Calculated properties

r2SCAN meta-GGA predicts that Ti4Cr2Ga3C3 (space group C2/c, monoclinic) has a mean Bader charge on titanium atoms of 1.52 e, a mean Bader charge on chromium atoms of 0.92 e, a mean Bader charge on gallium atoms of -0.78 e and a mean Bader charge on carbon atoms of -1.86 e.